DFT results

Calculations on WMo$_2$N$_3$ [P$\bar{3}$m1, No. 164] with PBEsol yield a unit-cell parameter a of 2.830 Å, a c-axis lattice parameter of 17.05 Å, a crystallographic density D$_x$ of 11.73 g/cm^3 and an average nearest-neighbor distance ⟨d$_{NN}$⟩ of 2.161 Å. Calculations on VSe (vanadium monoselenide) [Fm$\bar{3}$m, No. 225] (started as R-3m) with LDA (remark: not the ground state; doubtful: it includes the strain energy of another functional's geometry) yield an energy relative to the rock-salt phase of 0.63 meV per atom. With PBEsol, we obtain for GaAl$_3$N$_4$ [Cm, No. 8] an orientationally averaged effective hole mass (harmonic average) of 0.694 m0. With EAM (force field), we obtain for Fe$_3$Co$_2$Pt [P$\bar{3}$m1, No. 164] (remark: without LO-TO splitting) a highest phonon wavenumber at q = 0 (without LO–TO splitting) of 294 cm-1. Calculations on CdCuPF [P$\bar{6}$m2, No. 187] with PET-MAD-S 1.6 (machine-learned potential) yield a single-crystal elastic constant C11 of 116.2 GPa, a single-crystal elastic constant C12 of 120.7 GPa, a single-crystal elastic constant C13 of 35.81 GPa, a single-crystal elastic constant C33 of 144.6 GPa and a single-crystal elastic constant C44 of 12.64 GPa. Calculations on cubic dititanium carbide with LAK (remark: doubtful: it includes the strain energy of another functional's geometry) yield a heat of formation of -0.7 eV atom⁻¹. Calculations on Zn$_2$BiNbN$_4$ [Pm, No. 6] with PBE0@PBE yield a calculated E$_{gap}$ of 2.3 eV. Calculations on GaAl2P3 [P3m1] with LDA yield a calculated minimum direct energy gap of 2.031 eV. Calculations on HfRhGe [P$\bar{6}$2m, No. 189] (-1% biaxial strain in the (0001) plane) with r2SCAN yield an atomic volume of 16 Å³/atom. With PBE+D3(BJ), we obtain for Sr$_3$Fe$_2$O$_5$Br$_2$ [I4/mmm, No. 139] (+2.25% uniaxial strain along [001], other dimensions held) a net magnetization of 0.6 μB/atom. Calculations on PbCdSSe [P$\bar{6}$m2, No. 187] (at 3 GPa) with PBE+D3(BJ) yield a volumetric change of -9.468 %. With PBE, we obtain for KScTi2O6 [Fm-3m] a heat of formation of -2.6 eV atom⁻¹. Calculations on SnSi15 [Amm2] with PBEsol yield a heat of formation of 0.0 eV atom⁻¹. With MACE-MPA-0 (machine-learned potential), we obtain for In$_3$AlGa$_2$N$_6$ [P31m, No. 157] (-1.5% uniaxial strain along [0001]) an atomic volume of 13 Å³/atom. Calculations on Ba2H6CoO6 [P21/c] with HSE06 yield a calculated E$_{gap}$ of 4.6 eV. With PET-OMat-S (machine-learned potential), we obtain for a nanosheet of WTeSe (+1.5% biaxial strain in its plane) (remark: without LO-TO splitting) a highest phonon wavenumber at q = 0 (without LO–TO splitting) of 271 cm-1.